Computed values

Crystal  Space group  System  Theory  Remark  Result
NaAgF4  I4/mcm  neutral Na-on-Ag antisite, 24-atom cell, from the pure elements  r2SCAN  doubtful: the cell, or its vacuum, may be too small for this result  formation energy 0.69 eV
WHfSi  Pnma, no. 62  substitutional lithium impurity at the tungsten site, 1 in every 8 substituted  r2SCAN  -  density of states within about 0.4 eV of the Fermi level 0.344 states/eV per atom
TiBa2O4  P2_1/c, no. 14  substitutional rhodium impurity at the titanium site, 1 in every 4 substituted  HSE06  doubtful  computed widest gap near the Fermi level 2.093 eV
MgAgZn2  I-4m2  (100) surface, 6.1 Å film  HISS  doubtful: the cell's symmetry or starting geometry may have kept it from a lower structure  work function 4.00 eV
Ti2NbGe6  C222  (001) surface, 6.7 Å film  r2SCAN  -  surface energy 1.68 J/m2
Mg3Y3Ir2Al  P31m  Pd substituting for Ir, 1 in 6  HSE06  -  density of states within about 0.4 eV of the Fermi level 0.517 states/eV per atom
HfZrAu2Ge4  P4mm  -  r2SCAN  -  density of states within about 0.4 eV of the Fermi level 0.400 states/eV per atom
NiS6F2  C2/m  sheet, 1 layer  rVV10  not the ground state  cleavage energy 0.45 J/m2
SnZnRhIr  -  (110) surface slab, thickness ≈ 9 Å, Co substituted for the outermost Ir  PBEsol  -  magnetic moment 0.11 μB/atom
Bi2TiHf3P2  P3m1, no. 156  (11-20) surface plane, 5.6 Å thick  PBEsol  doubtful  density of states within about 0.2 eV of the Fermi level 0.342 states/eV per atom
Zn6CuPtBa2  R-3m, no. 166  (11-20) surface plane, 9.9 Å thick  HSE12s  doubtful: it includes the strain energy of another functional's geometry  surface energy 0.79 J/m2
ZnRhSb  F-43m, no. 216  (110) surface plane, 4.3 Å thick  PET-OMat-S (machine-learned potential)  -  surface energy 0.81 J/m2
Mo2V2S5Se3  Pm  Nb substituting for V (next to 1 S and 5 Se), 1 in 4  LDA  -  density of states within about 0.4 eV of the Fermi level 0.541 states/eV per atom
ordered Ba0.5Ca0.5O  Pnma, no. 62  (010) surface plane, 9.2 Å thick  HSEsol  -  computed smallest direct gap 2.092 eV
B2 AlRu  Pm-3m, no. 221  substitutional indium impurity at the ruthenium site, 1 in every 16 substituted  r2SCAN  -  substitution energy 0.95 eV
GaRhO4  I4_1md, no. 109  (100) surface plane, 9.5 Å thick  OFR2  -  computed band gap 0.00 eV